First-principles data

α-cristobalite SiO2(101) with 4.9 single silanols per nm², etch step (*O)3Si(CF3) + HCl(g) → (*O)3SiCl + CHF3(g) (HCl replacing CF3), 1.63 nm² cell by transition-state theory on rev-vdW-DF2//r2SCAN+rVV10 (remark: r2SCAN+rVV10 missed its lab check on barriers) -> log₁₀[k(25 °C)/s⁻¹] for reaction from the adsorbed complex -31.2, log₁₀[k(250 °C)/s⁻¹] for reaction from the adsorbed complex -12.5, log₁₀[k(600 °C)/s⁻¹] for reaction from the adsorbed complex -2.5